SCAN gives BaSrHfZrO₆ (space group F4̄3m) (remark: doubtful: it includes the strain energy of another functional's geometry) an energy of mixing from BaSrHf2O6 and BaSrZr2O6 in the Fm-3m structure of -0.365 meV/atom.